DFT results

According to r2SCAN, for the best-conducting or the mean polarisation, cubic nickel diphosphide (Pa-3, #205) has a photon energy at which the interband ε2 reaches 1 for the best-conducting or the mean polarization of 0.51 eV.
At the r2SCAN, for the best-conducting or the mean polarisation level, CaPdP (P-6m2, #187) shows a photon energy at which the interband ε2 reaches 1 for the best-conducting or the mean polarization of 0.64 eV and a first plasmon energy Ep (best-conducting or mean polarisation) of 3.75 eV.
At the r2SCAN+rVV10, for the best-conducting or the mean polarisation level, CaAs (P6_3/mmc, #194) shows a photon energy at which the interband ε2 reaches 1 for the best-conducting or the mean polarization of 2.05 eV.
According to r2SCAN, for the best-conducting or the mean polarisation, Li2Sb (P-62c, #190) has a photon energy at which the interband ε2 reaches 1 for the best-conducting or the mean polarization of 0.46 eV.
At the r2SCAN, for the best-conducting or the mean polarisation level, AlReO4 (C2/m, #12) shows a photon energy at which the interband ε2 reaches 1 for the best-conducting or the mean polarization of 0.34 eV.
According to r2SCAN, for the best-conducting or the mean polarisation, NaSrSbI2 (P4/nmm, #129) has a photon energy at which the interband ε2 reaches 1 for the best-conducting or the mean polarization of 0.58 eV and a first plasmon energy Ep (best-conducting or mean polarisation) of 2.27 eV.
According to r2SCAN+rVV10, for the best-conducting or the mean polarisation, Y2SbI2 (P-3m1, #164) has a photon energy at which the interband ε2 reaches 1 for the best-conducting or the mean polarization of 1.54 eV and a first plasmon energy Ep (best-conducting or mean polarisation) of 1.32 eV.
At the r2SCAN, for the best-conducting or the mean polarisation level, BaNiP (P-6m2, #187) shows a photon energy at which the interband ε2 reaches 1 for the best-conducting or the mean polarization of 0.45 eV and a first plasmon energy Ep (best-conducting or mean polarisation) of 11.52 eV.
At the r2SCAN+rVV10, for the best-conducting or the mean polarisation level, RbScBr3 (P63/mmc) shows a photon energy at which the interband ε2 reaches 1 for the best-conducting or the mean polarization of 0.35 eV and a first plasmon energy Ep (best-conducting or mean polarisation) of 1.75 eV.
According to r2SCAN+rVV10, for the best-conducting or the mean polarisation, BaPtSb (P-6m2, #187) has a photon energy at which the interband ε2 reaches 1 for the best-conducting or the mean polarization of 0.40 eV and a first plasmon energy Ep (best-conducting or mean polarisation) of 2.95 eV.
According to r2SCAN, for the best-conducting or the mean polarisation, Sr3Au2O4Cl2 (I4/mmm, #139) has a photon energy at which the interband ε2 reaches 1 for the best-conducting or the mean polarization of 1.98 eV and a first plasmon energy Ep (best-conducting or mean polarisation) of 1.86 eV.